With rev-vdW-DF2, we obtain for the surface reaction Mo((CH<sub>3</sub>)<sub>3</sub>CN)2(N(CH<sub>3</sub>)<sub>2</sub>)2* -> Mo(CH<sub>3</sub>C(CH<sub>2</sub>)(CH<sub>3</sub>)N)((CH<sub>3</sub>)<sub>3</sub>CN)(N(CH<sub>3</sub>)<sub>2</sub>)2* + H* on CH<sub>3</sub>/Mo(321) at 5.4 CH<sub>3</sub> per nm² (1.67 nm² of surface per periodic cell) (remark: the layer rearranges into a higher form than its reference, and a lower one may exist; the search may have missed a lower arrangement of the layer) a C-H bond length in the transition state (breaking bond) of 1.48 Å, a rigid-slab imaginary frequency at the first-order saddle point, given as a positive number of 1040 cm⁻¹, a transition-state net Bader charge of the adsorbate of -1.86 e and a ZPVE correction to the forward barrier height of -0.15 eV. With rev-vdW-DF2, we obtain for HCOOH* → COOH* + H* on acac-precovered Rh(111) (1.3 acac/nm²) (1.57 nm² cell, acac: acetylacetonate) a C-H bond length in the transition state (breaking bond) of 1.32 Å, a rigid-slab imaginary frequency at the first-order saddle point, given as a positive number of 409 cm⁻¹, a transition-state net Bader charge of the adsorbate of -0.21 e and a ZPVE correction to the forward barrier height of -0.12 eV. Calculations on HCOOH* decomposition to COOH* + H* over Ir(111) in the presence of coadsorbed ethylcyclopentadienyl (EtCp) at 1.9 nm⁻² (1.61 nm² of surface per periodic cell) with rev-vdW-DF2 yield a C-H bond length in the transition state (breaking bond) of 1.21 Å, a rigid-slab imaginary frequency at the first-order saddle point, given as a positive number of 201 cm⁻¹, a transition-state net Bader charge of the adsorbate of -0.47 e and a ZPVE correction to the forward barrier height of -0.08 eV. Calculations on the reaction CH3OH* → CH2OH* + H* on Ru(10-15) precovered with 1.8 (EtCp) per nm² (1.69 nm² cell) with rev-vdW-DF2 yield a C-H bond length in the transition state (breaking bond) of 1.44 Å, a rigid-slab imaginary frequency at the first-order saddle point, given as a positive number of 873 cm⁻¹, a transition-state net Bader charge of the adsorbate of -0.15 e and a ZPVE correction to the forward barrier height of -0.16 eV. With rev-vdW-DF2, we obtain for the elementary step CH<sub>3</sub>N* + * → CH<sub>2</sub>N* + H* on NiAl(100) with Al termination a C-H bond length in the transition state (breaking bond) of 1.63 Å, a rigid-slab imaginary frequency at the first-order saddle point, given as a positive number of 619 cm⁻¹, a transition-state net Bader charge of the adsorbate of -1.66 e and a ZPVE correction to the forward barrier height of -0.15 eV.